orthorhombic ordered In0.75Ga0.25As (space group #38), +4.5% biaxial strain in the (001) plane
functional: r2SCAN
strain energy: 33.36 meV atom⁻¹
avg. in-plane stress (+ = tension): 4.011 GPa

orthorhombic Mo2W2PdPt7 intermetallic (space group #25), -0.75% biaxial strain in the (001) plane
functional: PET-OMat-S (machine-learned potential)
strain energy: 2.863 meV atom⁻¹
avg. in-plane stress (+ = tension): -4.002 GPa

monoclinic silver carbonate, -1.5% uniaxial strain along [100]
functional: r2SCAN
strain energy: 0.526 meV atom⁻¹
stress along the uniaxial loading direction (positive for tension): -0.644 GPa

rhombohedral bismuth selenide (space group #166), +3% uniaxial strain along [1-100]
functional: GFN1-xTB (tight binding)
strain energy: 3.659 meV atom⁻¹
stress along the uniaxial loading direction (positive for tension): 1.553 GPa

stannite-type Cu2CdSnTe4, +3% uniaxial strain along [110]
functional: CHGNet 0.3.0 (machine-learned potential)
strain energy: 0.779 meV atom⁻¹
stress along the uniaxial loading direction (positive for tension): 0.268 GPa

tetragonal Hf5Cd4Al intermetallic (space group #123), +1% biaxial strain in the (001) plane
functional: PBEsol
remark: doubtful
strain energy: 1.298 meV atom⁻¹

HfCuSiAs (space group P4/nmm), +1.5% shear strain between [001] and [100]
functional: PET-OMAD-S (machine-learned potential)
strain energy: 0.702 meV atom⁻¹
shear component of the stress tensor: 0.993 GPa

rhombohedral As7 In8 N1 (space group #146), +1.5% shear strain between [1-100] and [0001]
functional: PBEsol
strain energy: 0.438 meV atom⁻¹
shear component of the stress tensor: 0.380 GPa